Calculations on ordered In$_{0.5}$Ga$_{0.5}$I (Amm2) with evGW0 yield a theoretical bandgap of 2.14 eV.
With r²SCAN+rVV10, we obtain for HgNiBr$_{4}$ (R$\bar{3}$m) a mean atomic volume of 26.1 Å³ per atom.
Calculations on Cs$_{2}$(N$_{3}$)(OH) (Pnma) with hybrid DFT (HSE06) yield a theoretical bandgap of 5.33 eV.
Calculations on Ca$_{3}$Zr$_{2}$TiO$_{9}$ (P3c1) with at 0 K, r²SCAN yield a max. clamped EO coefficient r$_{ij}$ of 15.89 pm/V, a n³r^S in the optimum orientation of 142.7 pm/V and a max. n³r^S/ε (ε parallel to the field) of 4.96 pm/V.
Calculations on calcium titanium oxide (R3c) with DFT (r2SCAN) yield a highest piezoelectric coupling k² for thickness-longitudinal vibration of 31.1 %, a largest d$_{33}$ over all crystal orientations of 40.5 pC/N, a highest longitudinal piezoelectric stress constant of 6.01 C/m², a maximum effective transverse piezoelectric coefficient e$_{31}$,f of 4.26 C/m², a highest longitudinal piezoelectric g constant of 58.4 mV m/N and a (e$_{31}$,f²/ε)_max of 24.3 GPa.
Calculations on SbBO$_{3}$ (Cc) with DFT (r2SCAN) yield a high-frequency dielectric constant of 3.16, a lowest optical phonon frequency ω$_{opt}$(Γ) of 66 cm-1 and a highest Γ-point phonon frequency including LO–TO splitting of 1379 cm-1.
With DFT (r2SCAN), we obtain for LuCo$_{3}$O$_{6}$ (Pnma) a net spin moment of 0.00 μ_B/atom.
Calculations on MgZrN$_{2}$ (P$\bar{6}$m2) with hybrid DFT (HSE06) yield a theoretical lowest direct bandgap of 2.03 eV.
Calculations on antimony(III) telluride (P$\bar{3}$m1) with hybrid DFT (HSE06) yield a theoretical bandgap of 0.48 eV. In experiments on Sb2Te3 (tetradymite, R-3m), the band gap is 0.3 eV (298 K).
Calculations on 2H ε-gallium(II) selenide with r²SCAN+rVV10 yield a lowest optical phonon frequency ω$_{opt}$(Γ) of 19 cm-1 and a highest Γ-point phonon frequency including LO–TO splitting of 310 cm-1.
With DFT (r2SCAN), we obtain for Ti$_{2}$Mo$_{2}$AlC$_{3}$ (P6$_{3}$/mmc) a square root of the Fermi-surface average of v_F² of 3.19 10⁵ m/s.
With DD-r²SCANH with spin-orbit coupling, we obtain for potassium metagallate (Pna2$_{1}$) a minimum direct energy gap less the fundamental gap with the dielectric-dependent hybrid DD-r²SCANH of 0.00 eV.
Calculations on Ti$_{2}$Mo$_{3}$S$_{10}$ (P3m1) (anion: S) with DFT (r2SCAN) yield a reaction energy for hydrolysis to H$_{2}$S of -0.62 eV per H₂O.
Calculations on Ca$_{2}$RhH$_{4}$ (I4/mmm) with DFT (r2SCAN) yield a ΔH$_{f}$ of -0.65 eV atom⁻¹.
With r²SCAN+rVV10, we obtain for PbSbO$_{2}$Cl (Cmcm) a crystallographic density D$_{x}$ of 7.10 g/cm3, an energy relative to the most stable decomposition products of -70 meV/atom and a cohesive energy of the solid of 4.09 eV atom⁻¹. As measured, it has a density of 7.02 g/cm³ (nadorite, single crystal, measured specific gravity).
Calculations on titanium oxydichloride (Immm) with r²SCAN+D4 yield a ΔH$_{f}$ of -2.34 eV atom⁻¹.